3C-silicon carbide in #216, Al–B complex (Al_Si–B_C), 3C polytype, charge -1, spin 1/2, about C3v symmetry, nucleus: Si with 4 C at 1.86 to 1.90 Å, 4.89 Å from the atom with the most spin, mean of 3 alike; DD-PBE0 on HSE06 geometries; net spin within the atom's Voronoi cell: 0.007 electrons
monoclinic ZrO2 in P21/c, W on Zr's site, charge 0, spin 1, about C1 symmetry, nucleus: Zr with 7 O at 2.06 to 2.26 Å, 3.45 Å from the atom with the most spin; DD-PBE0 on HSE06 geometries; net spin within the atom's Voronoi cell: 0.006 electrons